Simulation summary

| Formula | Space group | Functional | Result |
|---|---|---|---|
| F7GeRb3 | P4/mbm, no. 127 | r2SCAN meta-GGA | formation energy -2.98 eV atom⁻¹ |
| CGe2Ru2Sr2 | C2/m, no. 12 | r2SCAN meta-GGA | mean net atomic charge of Sr from Bader analysis 1.40 e; mean net atomic charge of Ru from Bader analysis -0.37 e; mean net atomic charge of Ge from Bader analysis -0.55 e; mean net atomic charge of C from Bader analysis -0.97 e |
| Ge4Ir2Y | Pnma, no. 62 | r2SCAN meta-GGA | Ir–Ge nearest-neighbor distance 2.51 Å; Y–Ge nearest-neighbor distance 2.92 Å |
| C10H10Cd2N4O10 | P21/c | r2SCAN+rVV10 | mean net atomic charge of Cd from Bader analysis 1.41 e; mean net atomic charge of C from Bader analysis 1.09 e; mean net atomic charge of O from Bader analysis -1.26 e; mean net atomic charge of N from Bader analysis -1.33 e; mean net atomic charge of H from Bader analysis 0.43 e |
| Ag2Te | P212121, no. 19 | r2SCAN meta-GGA | absorption cross section per unit volume of a small sphere in water from 400 to 700 nm 9.8 μm²/μm³; absorption cross section per unit volume of a small sphere in water from 700 to 1350 nm 1.5 μm²/μm³ |
| perovskite F3PdRb | - | r2SCAN meta-GGA | mean Bader atomic volume of rubidium 24.0 Å^3; mean Bader atomic volume of palladium 14.0 Å^3; mean Bader atomic volume of fluorine 13.8 Å^3 |
| KO4Pu | C2/c, no. 15 | r2SCAN meta-GGA | conduction-band density-of-states effective mass 6.8 m_0; effective density of states at the conduction band edge at 300 K 4.5e+20 per cm³; energy of the next same-spin conduction band above the lowest conduction band 0.06 eV; hole effective mass m_p* 10 m_0; hole DOS effective mass 11 m_0; N_V (300 K) 8.7e+20 per cm³ |
| Ni4Sc2Si4Y | Immm, no. 71 | r2SCAN meta-GGA | bulk modulus B_0 145 GPa |